With optB88-vdW//r2SCAN+rVV10, we obtain for an inhibitor layer of trimethylamine (bound by NMe3 → C3H8N* + ½ H2) on clean Cu(111) (simulation cell cross-section 1.48 nm²) (remark: r2SCAN+rVV10 missed its lab check on layers' densities and losses; this layer may not form) a reaction energy per added molecule from 0 to 0.7 per nm² of 0.18 eV, a reaction energy per added molecule from 0.7 to 1.3 per nm² of 0.29 eV and a reaction energy per added molecule from 1.3 to 2 per nm² of 0.23 eV.

With optB88-vdW on rev-vdW-DF2 geometries, we obtain for an ordered monolayer of the thiol C6HF5S (R-SH → RS* + H*, R = pentafluorophenyl, H* on a surface anion) on clean (1̄11) surface of monoclinic HfO₂ (remark: not checked against measurements; a small difference, which magnifies errors) a ΔE_rxn per additional molecule for a coverage change from 2.29 to 3.44 nm⁻² (exothermic if negative) of -0.9 eV.